second transition state in the aqueous cleavage of the Si-O bond of Si(OH)F2-OSi(OH)3 (a cluster model of SiO2) by HF2⁻ with NH4⁺, 3 further explicit waters, etchant at 1 mol/L, its parts already together, associative path; at this point: Si-F forms and H transfer
functional: ωB97M-V/SMD//B3LYP-D4
WBI of the Si–O bond to the leaving group: 0.60
IAO-derived charge of the silicon center: 1.97 e
intrinsic atomic orbital (IAO) charge of the departing oxygen: -1.04 e
Si-F Wiberg bond order (forming bond): 0.17

intermediate in the aqueous cleavage of the Si-O bond of Si(OH)-O at a corner of the cage Si4O6, whose other corners bear H (a cluster model of SiO2) by HF, 3 further explicit waters, etchant at 1 mol/L, associative path; at this point: adduct
functional: ωB97M-V/SMD//B3LYP-D4
WBI of the Si–O bond to the leaving group: 0.65
IAO-derived charge of the silicon center: 1.90 e
intrinsic atomic orbital (IAO) charge of the departing oxygen: -1.01 e
Wiberg index of the Si–F bond just formed: 0.49

the second transition state in the aqueous cleavage of the Si-O bond of SiF3-OSiH3 (a cluster model of SiO2) by NH3, 3 further explicit waters, etchant at 1 mol/L, associative path; at this point: Si-N forms
functional: ωB97M-V/SMD//B3LYP-D4
WBI of the Si–O bond to the leaving group: 0.69
IAO-derived charge of the silicon center: 2.01 e
intrinsic atomic orbital (IAO) charge of the departing oxygen: -1.03 e
Si-N Wiberg bond order (forming bond): 0.05

second transition state in the aqueous cleavage of the Si-O bond of SiF3-OAs(OH)2 (a cluster model of arsenic-doped oxide) by HF2⁻, 3 further explicit waters, etchant at 1 mol/L, associative path; at this point: Si-F forms and H transfer
functional: ωB97M-V/SMD//B3LYP-D4
WBI of the Si–O bond to the leaving group: 0.67
IAO-derived charge of the silicon center: 1.98 e
intrinsic atomic orbital (IAO) charge of the departing oxygen: -0.97 e
Si-F Wiberg bond order (forming bond): 0.13

the first transition state in the aqueous cleavage of the Si-O bond of Si(OSiH3)F2-OSiH3 (a cluster model of SiO2) by OH⁻, 3 further explicit waters, etchant at 1 mol/L, associative path; at this point: Si-O forms and H transfer
functional: ωB97M-V/SMD//B3LYP-D4
WBI of the Si–O bond to the leaving group: 0.76
IAO-derived charge of the silicon center: 2.04 e
intrinsic atomic orbital (IAO) charge of the departing oxygen: -1.01 e
Si-O Wiberg bond order (forming bond): 0.09

the second transition state in the aqueous cleavage of the Si-O bond of Si(OH)3-OSn(OH)3 (a cluster model of a silicate of Sn) by OH⁻, 3 further explicit waters, etchant at 1 mol/L, associative path; at this point: Si-O breaks
functional: ωB97M-V/SMD//B3LYP-D4
WBI of the Si–O bond to the leaving group: 0.25
IAO-derived charge of the silicon center: 1.88 e
intrinsic atomic orbital (IAO) charge of the departing oxygen: -0.89 e

intermediate in the aqueous cleavage of the Si-O bond of Si(CH3)2(OH)-OSi(OH)3 (a cluster model of a low-k organosilicate) by OH⁻, 3 further explicit waters, etchant at 1 mol/L, associative path; at this point: adduct
functional: ωB97M-V/SMD//B3LYP-D4
WBI of the Si–O bond to the leaving group: 0.66
IAO-derived charge of the silicon center: 1.67 e
intrinsic atomic orbital (IAO) charge of the departing oxygen: -1.01 e

the second transition state in the aqueous cleavage of the Si-O bond of Si(CH2SiH3)(OH)2-OSiH3 (a cluster model of a low-k film or a silane's monolayer) by water, 3 further explicit waters, in pure water, associative path; at this point: Si-O breaks and H transfer
functional: ωB97M-V/SMD//B3LYP-D4
WBI of the Si–O bond to the leaving group: 0.41
IAO-derived charge of the silicon center: 1.77 e
intrinsic atomic orbital (IAO) charge of the departing oxygen: -0.95 e

the first intermediate in the aqueous cleavage of the Si-O bond of Si(OH)3-OSiF3 (a cluster model of SiO2) by water, 3 further explicit waters, in pure water, associative path; at this point: adduct
functional: ωB97M-V/SMD//B3LYP-D4
WBI of the Si–O bond to the leaving group: 0.52
IAO-derived charge of the silicon center: 1.89 e
intrinsic atomic orbital (IAO) charge of the departing oxygen: -1.04 e

Si(CH2SiH3)(OH)2-OSiH3 (solvent: water), prior to attack on the bond marked by the dash
functional: ωB97M-V/SMD//B3LYP-D4
WBI of the Si–O bond to the leaving group: 0.72
IAO-derived charge of the silicon center: 1.86 e
intrinsic atomic orbital (IAO) charge of the departing oxygen: -1.02 e
E(HOMO): -10.760 eV
E_LUMO (possibly a diffuse state): 0.750 eV

the first transition state in the aqueous cleavage of the Si-O bond of Si(OH)-O at a bridgehead of the cage Si(OSiH2O)3SiH (a cluster model of SiO2) by HF, 3 further explicit waters, etchant at 1 mol/L, associative path; at this point: Si-F forms and H transfer
functional: ωB97M-V/SMD//B3LYP-D4
WBI of the Si–O bond to the leaving group: 0.69
IAO-derived charge of the silicon center: 1.91 e
intrinsic atomic orbital (IAO) charge of the departing oxygen: -1.01 e
Si-F Wiberg bond order (forming bond): 0.20

the first intermediate in the aqueous cleavage of the Si-O bond of Si(OH)F2-OH by acid hydrolysis with H3O⁺, 3 further explicit waters, etchant at 1 mol/L, associative path; at this point: adduct
functional: ωB97M-V/SMD//B3LYP-D4
WBI of the Si–O bond to the leaving group: 0.74
IAO-derived charge of the silicon center: 2.00 e
intrinsic atomic orbital (IAO) charge of the departing oxygen: -0.92 e

third transition state in the aqueous cleavage of the Si-O bond of Si(OH)2-O in the ring Si(OH)2O(SiH2O)2 (a cluster model of strained SiO2) by HF with H3O⁺, 3 further explicit waters, etchant at 1 mol/L, its parts already together, associative path; at this point: Si-O breaks
functional: ωB97M-V/SMD//B3LYP-D4
WBI of the Si–O bond to the leaving group: 0.24
IAO-derived charge of the silicon center: 1.96 e
intrinsic atomic orbital (IAO) charge of the departing oxygen: -0.86 e

the second transition state in the aqueous cleavage of the Si-O bond of Si(OSiH3)(OH)2-OSiH3 (a cluster model of SiO2) by NH2OH (by its O), 3 further explicit waters, etchant at 1 mol/L, associative path; at this point: Si-O breaks
functional: ωB97M-V/SMD//B3LYP-D4
WBI of the Si–O bond to the leaving group: 0.21
IAO-derived charge of the silicon center: 1.89 e
intrinsic atomic orbital (IAO) charge of the departing oxygen: -1.03 e

intermediate in the aqueous cleavage of the Si-O bond of Si(OH)-O at a bridgehead of the cage Si(OSiH2O)3SiH (a cluster model of SiO2) by OH⁻, 3 further explicit waters, etchant at 1 mol/L, associative path; at this point: adduct
functional: ωB97M-V/SMD//B3LYP-D4
WBI of the Si–O bond to the leaving group: 0.65
IAO-derived charge of the silicon center: 1.85 e
intrinsic atomic orbital (IAO) charge of the departing oxygen: -1.01 e

first intermediate in the aqueous cleavage of the Si-O bond of Si(OH)3-OGa(OH)2(H2O) (a cluster model of a silicate of Ga) by HF2⁻, 3 further explicit waters, etchant at 1 mol/L, associative path; at this point: adduct
functional: ωB97M-V/SMD//B3LYP-D4
WBI of the Si–O bond to the leaving group: 0.74
IAO-derived charge of the silicon center: 1.89 e
intrinsic atomic orbital (IAO) charge of the departing oxygen: -1.02 e
Wiberg index of the Si–F bond just formed: 0.40

intermediate in the aqueous cleavage of the Si-O bond of Si(OH)F2-OSiH3 (a cluster model of SiO2) by water (helped by ethylenediamine), 3 further explicit waters, etchant at 1 mol/L, associative path; at this point: adduct
functional: ωB97M-V/SMD//B3LYP-D4
WBI of the Si–O bond to the leaving group: 0.65
IAO-derived charge of the silicon center: 1.90 e
intrinsic atomic orbital (IAO) charge of the departing oxygen: -1.03 e

second transition state in the aqueous cleavage of the Si-O bond of Si(CH2NH2)(OH)2-OSiH3 (a cluster model of a low-k film or a silane's monolayer) by water, 3 further explicit waters, in pure water, associative path; at this point: Si-O breaks
functional: ωB97M-V/SMD//B3LYP-D4
WBI of the Si–O bond to the leaving group: 0.24
IAO-derived charge of the silicon center: 1.79 e
intrinsic atomic orbital (IAO) charge of the departing oxygen: -1.05 e

the first intermediate in the aqueous cleavage of the Si-O bond of SiH3-OSiH3 (a cluster model of hydrogen silsesquioxane) by acid hydrolysis with H3O⁺, 3 further explicit waters, etchant at 1 mol/L, associative path; at this point: adduct
functional: ωB97M-V/SMD//B3LYP-D4
WBI of the Si–O bond to the leaving group: 0.59
IAO-derived charge of the silicon center: 0.97 e
intrinsic atomic orbital (IAO) charge of the departing oxygen: -0.99 e

initial intermediate in aqueous-phase Si–O bond breaking by HF in the Si(OH)3–OSi(OH)3 cluster model of SiO2, 3 further explicit waters, etchant at 1 mol/L, associative path; at this point: adduct
functional: ωB97M-V/SMD//B3LYP-D4
WBI of the Si–O bond to the leaving group: 0.55
IAO-derived charge of the silicon center: 1.92 e
intrinsic atomic orbital (IAO) charge of the departing oxygen: -1.05 e
Wiberg index of the Si–F bond just formed: 0.48

first intermediate in the aqueous cleavage of the Si-O bond of SiF3-OSi(OH)2F (a cluster model of SiO2) by F⁻, 3 further explicit waters, etchant at 1 mol/L, associative path; at this point: adduct
functional: ωB97M-V/SMD//B3LYP-D4
WBI of the Si–O bond to the leaving group: 0.68
IAO-derived charge of the silicon center: 2.06 e
intrinsic atomic orbital (IAO) charge of the departing oxygen: -1.03 e

intermediate in the aqueous cleavage of the Si-O bond of Si(OH)-O at a bridgehead of the cage Si(OSiH2O)3SiH (a cluster model of SiO2) by F⁻, 3 further explicit waters, etchant at 1 mol/L, associative path; at this point: adduct
functional: ωB97M-V/SMD//B3LYP-D4
WBI of the Si–O bond to the leaving group: 0.51
IAO-derived charge of the silicon center: 1.90 e
intrinsic atomic orbital (IAO) charge of the departing oxygen: -1.01 e
Wiberg index of the Si–F bond just formed: 0.49

second transition state in the aqueous cleavage of the Si-O bond of Si(OH)-O at a corner of the cage Si4O6, whose other corners bear H (a cluster model of SiO2) by HF2⁻, 3 further explicit waters, etchant at 1 mol/L, associative path; at this point: Si-O breaks
functional: ωB97M-V/SMD//B3LYP-D4
WBI of the Si–O bond to the leaving group: 0.25
IAO-derived charge of the silicon center: 1.94 e
intrinsic atomic orbital (IAO) charge of the departing oxygen: -1.05 e

second transition state in the aqueous cleavage of the Si-O bond of Si(OSiH3)2(CH3)-OSiH3 (a cluster model of a low-k organosilicate) by F⁻ with NH4⁺, 3 further explicit waters, etchant at 1 mol/L, its parts already together, associative path; at this point: Si-O breaks
functional: ωB97M-V/SMD//B3LYP-D4
WBI of the Si–O bond to the leaving group: 0.16
IAO-derived charge of the silicon center: 1.84 e
intrinsic atomic orbital (IAO) charge of the departing oxygen: -1.02 e

second intermediate in the aqueous cleavage of the Si-O bond of SiF3-OB(OH)2 (a cluster model of borosilicate glass) by water (helped by H3PO4), 3 further explicit waters, etchant at 1 mol/L, associative path; at this point: adduct
functional: ωB97M-V/SMD//B3LYP-D4
WBI of the Si–O bond to the leaving group: 0.64
IAO-derived charge of the silicon center: 2.02 e
intrinsic atomic orbital (IAO) charge of the departing oxygen: -0.87 e

second transition state in the aqueous cleavage of the Si-O bond of SiH-O at a corner of the cage Si4O6, whose other corners bear H (a cluster model of hydrogen silsesquioxane) by water, 3 further explicit waters, in pure water, associative path; at this point: 2 H transfers
functional: ωB97M-V/SMD//B3LYP-D4
WBI of the Si–O bond to the leaving group: 0.66
IAO-derived charge of the silicon center: 1.58 e
intrinsic atomic orbital (IAO) charge of the departing oxygen: -1.01 e

first transition state in the aqueous cleavage of the Si-O bond of Si(OSiH3)2(CH3)-OSiH3 (a cluster model of a low-k organosilicate) by HF2⁻, 3 further explicit waters, etchant at 1 mol/L, associative path; at this point: Si-F forms
functional: ωB97M-V/SMD//B3LYP-D4
WBI of the Si–O bond to the leaving group: 0.70
IAO-derived charge of the silicon center: 1.79 e
intrinsic atomic orbital (IAO) charge of the departing oxygen: -1.00 e
Si-F Wiberg bond order (forming bond): 0.22

first transition state in the aqueous cleavage of the Si-O bond of SiF3-OB(OH)3⁻ (a cluster model of borosilicate glass) by OH⁻, 3 further explicit waters, etchant at 1 mol/L, associative path; at this point: Si-O forms and H transfer
functional: ωB97M-V/SMD//B3LYP-D4
remark: continuum solvation is poor at so high a charge
WBI of the Si–O bond to the leaving group: 0.89
IAO-derived charge of the silicon center: 2.06 e
intrinsic atomic orbital (IAO) charge of the departing oxygen: -0.92 e
Si-O Wiberg bond order (forming bond): 0.12

the second transition state in the aqueous cleavage of the Si-O bond of Si(OH)F2-OSi(OH)3 (a cluster model of SiO2) by water, 3 further explicit waters, in pure water, associative path; at this point: H transfer
functional: ωB97M-V/SMD//B3LYP-D4
WBI of the Si–O bond to the leaving group: 0.66
IAO-derived charge of the silicon center: 1.98 e
intrinsic atomic orbital (IAO) charge of the departing oxygen: -1.03 e

the third transition state in the aqueous cleavage of the Si-O bond of Si(OSiH3)2(OH)-OSiH3 (a cluster model of SiO2) by two HF, 3 further explicit waters, etchant at 1 mol/L, its parts already together, associative path; at this point: Si-O breaks
functional: ωB97M-V/SMD//B3LYP-D4
WBI of the Si–O bond to the leaving group: 0.22
IAO-derived charge of the silicon center: 1.94 e
intrinsic atomic orbital (IAO) charge of the departing oxygen: -0.86 e

transition state in the aqueous cleavage of the Si-O bond of Si(CH3)3-OH (a cluster model of a low-k organosilicate) by HF, 3 further explicit waters, etchant at 1 mol/L, direct path with no adduct; at this point: Si-F forms and Si-O breaks
functional: ωB97M-V/SMD//B3LYP-D4
WBI of the Si–O bond to the leaving group: 0.51
IAO-derived charge of the silicon center: 1.57 e
intrinsic atomic orbital (IAO) charge of the departing oxygen: -0.69 e
Si-F Wiberg bond order (forming bond): 0.05

the first intermediate in the aqueous cleavage of the Si-O bond of SiF3-OAs(OH)2 (a cluster model of arsenic-doped oxide) by water (helped by H3PO4), 3 further explicit waters, etchant at 1 mol/L, associative path; at this point: adduct
functional: ωB97M-V/SMD//B3LYP-D4
WBI of the Si–O bond to the leaving group: 0.73
IAO-derived charge of the silicon center: 2.01 e
intrinsic atomic orbital (IAO) charge of the departing oxygen: -0.97 e